trigonal Hg$_8$N$_4$ICl$_3$ [P$\bar{3}$m1] by DFT-PBEsol (remark: doubtful: the cell and its end members may not have kept one structure) → formation energy referenced to the P63/mmc phases of Hg$_2$NCl and Hg$_2$NI 4.799 meV per atom
orthorhombic Ca$_3$Ga$_2$Ge$_2$ (010) surface [Immm], 8.9 Å thick by hybrid DFT (HSE06) (remark: doubtful: it includes the strain energy of another functional's geometry) → surface energy per unit area 0.98 J m⁻²
Sc2ZnAl [P4/mmm], (110) surface, 7.0 Å film by DFT (r2SCAN) → WF 4.00 eV
monoclinic Ta$_2$MoGe$_2$Si$_4$ [C2], neutral Si-site vacancy (next to 2 Ge, 3 Mo, 3 Si and 2 Ta), 27-atom supercell, referenced to the pure elements by r²SCAN-L (remark: doubtful: it includes the strain energy of another functional's geometry) → ΔE$_f$ 0.92 eV